BaCaVO(PO4)2 (No. 14) by r2SCAN+U (remark: the magnetic order is undecided) => largest atom-resolved magnetic moment 0.72 μ_B, magnetic polarization J 0.06 T, energy of the lowest non-ferromagnetic order relative to the ferromagnetic state 0.0 meV per magnetic atom
V4Al2CN (P-3m1), (0001) surface by DFT (r2SCAN) => surface energy γ 2.57 J/m2
Ti3WMo2B4 (Amm2) by DFT (r2SCAN) => mean atomic volume 11.4 Å³ per atom
LaPt2GaSi (P4/nmm), (211) surface by DFT (r2SCAN) => surface energy γ 1.34 J/m2
Hf2GaSb3 (P-4m2) by HSE06 with spin-orbit coupling => E_g(HSE06) − E_g(HSE06+SOC) 0.00 eV, HSE06 band gap without SOC 0.00 eV
Y-Fe compound Y3Fe (No. 62), no spin by DFT (r2SCAN) => crystal density 5.20 g/cm³, cohesive energy E_c 4.05 eV atom⁻¹, DOS at E_F 0.87 per eV per atom
LiV3O6 (P1) by r2SCAN+U+rVV10 => modulus of rigidity 87 GPa, Young modulus 223 GPa
anti-Ruddlesden-Popper Sr4Sb2O by hybrid DFT (HSE06) => calculated smallest valence-to-conduction band separation at the same k-point 1.69 eV
monoclinic ScOF by DFT (r2SCAN) => modulus of rigidity 69 GPa, Young modulus 181 GPa
magnesium aluminum telluride MgAl2Te4 (No. 82) by DFT (r2SCAN) => modulus of rigidity 17 GPa, Young modulus 42 GPa
barium calcium oxide BaCa2O3 (No. 164) by DFT (r2SCAN) => enthalpy of formation -2.98 eV atom⁻¹
thorium aluminum carbide Th3Al2C2 (No. 139) by derived from the RPA on the volume (on r2SCAN's orbitals) => RPA partial density of Th 7.84 g/cm³